Computed values

Within DFT-r2SCAN, crystalline TaWC2/a-HfO2 (remark: a learned potential made the glass; this method failed its lab check) is found to have an effective work function of the metal on the dielectric of 4.015 eV. the cubic LuS(100)/SiC(100) (F-43m) interface was studied in r2SCAN+rVV10, where its shortest interatomic distance across the interface equals 2.14 Å. a cubic ZnS(110)/orthorhombic Ba2ZnBi2(011) stack was studied in r2SCAN+rVV10 with HSE06 band edges, where its valence band offset of ZnS with respect to Ba2ZnBi2 equals -3.17 eV and its conduction band offset of ZnS with respect to Ba2ZnBi2 equals 0.20 eV. Within r2SCAN+rVV10 with HSE06 band edges, a tetragonal MgF2(110)/CrVO4-type InVO4(010) stack is found to have a valence band offset of MgF2 with respect to InVO4 of -0.32 eV and a conduction band offset of MgF2 with respect to InVO4 of 4.66 eV. Within a dielectric-dependent hybrid + spin-orbit coupling, the interface of SrTiO3 with La0.5Y0.5Al0.25Sc0.75O3 grown on La0.5Y0.5Al0.25Sc0.75O3(001) (remark: this method failed a lab check: barrier for electrons) is found to have a conduction band offset of La0.5Y0.5Al0.25Sc0.75O3 with respect to SrTiO3 of 2.736 eV. a tetragonal PdS(001)/cubic PbSe(100) stack was studied in r2SCAN+rVV10 with HSE06 band edges, where its valence band offset of PdS with respect to PbSe equals -0.86 eV. Within r2SCAN+rVV10 with HSE06 band edges, a cubic Cu3NbS4(110)/antifluorite Na2O(110) stack is found to have a valence band offset of Cu3NbS4 with respect to Na2O of 0.32 eV and a conduction band offset of Cu3NbS4 with respect to Na2O of -0.70 eV. Within r2SCAN with HSE06 band edges, AlN(000-1) with a NbPtSi overlayer (remark: this method failed its lab check) is found to have an electron barrier height of 2.46 eV and a hole barrier height of 3.15 eV. Pm-3m VIr3(100) on Fm-3m ScAs(100) was studied in r2SCAN+rVV10, where its work of interfacial separation equals 3.92 J/m², its shortest interatomic distance across the interface equals 2.54 Å and its ΔΦ (VIr3 relative to ScAs) equals 0.82 eV. F-43m ZnTe(110) on I-42d CdSnAs2(110) was studied in r2SCAN+rVV10 (remark: not checked against measurements), where its valence band offset of ZnTe with respect to CdSnAs2 equals -0.05 eV and its conduction band offset of ZnTe with respect to CdSnAs2 equals 1.52 eV. a monoclinic Y2MoO6(010)/hexagonal BeO(10-10) stack was studied in r2SCAN+rVV10 with HSE06 band edges, where its valence band offset of Y2MoO6 with respect to BeO equals 0.07 eV and its conduction band offset of Y2MoO6 with respect to BeO equals -6.20 eV. Within r2SCAN+rVV10 with HSE06 band edges, Pmn21 Cu2CdSiSe4(010) on Fm-3m Mg2Si(111) is found to have a valence band offset of Cu2CdSiSe4 with respect to Mg2Si of -1.38 eV and a conduction band offset of Cu2CdSiSe4 with respect to Mg2Si of -0.34 eV. Within r2SCAN+rVV10 with HSE06 band edges, a rhombohedral KErS2(10-14)/orthorhombic Te2SO7(110) stack (remark: 4f levels left out) is found to have a valence band offset of KErS2 with respect to Te2SO7 of 2.03 eV and a conduction band offset of KErS2 with respect to Te2SO7 of 0.41 eV. Within r2SCAN+rVV10 with HSE06 band edges, rock salt-type LiCl(110) with a Pd(111) overlayer is found to have an electron barrier height of 4.32 eV. Within DFT-HSE06, In in place of Ge at the interface of Al(001) on Ge(001) (1.55×10¹⁴ per cm²) (remark: an idealized interface; the same calculation in r2SCAN failed its lab check) is found to have an energy on the substitutional site in the interior of Ge relative to the main interface site of 0.93 eV, a substitutional impurity energy in the third atomic plane of germanium, referenced to the principal interface site of 0.52 eV and an E_rel (substitutional, Ge atomic layer 2, main interface site = 0) of 0.00 eV. Within r2SCAN with HSE06 band edges, N-terminated diamond(100) with a TiCr2 overlayer (remark: this method failed its lab check) is found to have an electron barrier height of 3.96 eV and a hole barrier height of 1.34 eV. a tetragonal Ga2Te5(101)/monoclinic Cu2SiSe3(010) stack was studied in r2SCAN+rVV10 with HSE06 band edges, where its valence band offset of Ga2Te5 with respect to Cu2SiSe3 equals -0.38 eV and its conduction band offset of Ga2Te5 with respect to Cu2SiSe3 equals -0.30 eV. the tetragonal CdSnP2(100)/tetragonal ZnSnAs2(100) interface, lattice match 2 was studied in r2SCAN+rVV10, where its shortest interatomic distance across the interface equals 2.39 Å. Ge(100) with a LaIr5 overlayer was studied in r2SCAN with HSE06 band edges (remark: this method failed its lab check), where its electron barrier height equals 0.46 eV and its hole barrier height equals 0.19 eV. cubic PrH2(111) on top of rhombohedral Ga7Te10(01-12) was studied in r2SCAN+rVV10 with HSE06 band edges (remark: this method failed a lab check: a barrier's change between two metals on one substrate; 4f levels left out), where its electron barrier height equals 0.53 eV and its hole barrier height equals 0.96 eV. Ge-doped TiSi(010)/Si(110) interface (Ge on Si site) (incorporated dose: 1.59x10^14 at/cm2) was studied in DFT-r2SCAN (remark: the contact is strongly strained; an idealized interface; this method failed its lab check), where its dopant segregation energy (interface minus Si bulk) equals -0.09 eV, its segregation energy from bulk TiSi equals -0.49 eV and its transfer energy from bulk Si to bulk TiSi equals 0.39 eV. Within DFT-r2SCAN, AlN(0001) with a W overlayer is found to have an areal energy density of the interface of 3.39 J/m². Within r2SCAN+rVV10, Zr-terminated orthorhombic perovskite-type CaZrO3(010) with an In(101) overlayer (remark: this method failed a lab check: a work of adhesion's change between two substrates) is found to have a work of separation (WoS) of 0.69 J/m², an adhesion work (no more than twice the surface energy of the metal) of 0.69 J/m² and a θc of 70 deg. an orthorhombic Ag2GeS3(100)/monoclinic HfO2(11-1) stack was studied in r2SCAN+rVV10 with HSE06 band edges, where its valence band offset of Ag2GeS3 with respect to HfO2 equals 2.21 eV and its conduction band offset of Ag2GeS3 with respect to HfO2 equals -1.84 eV.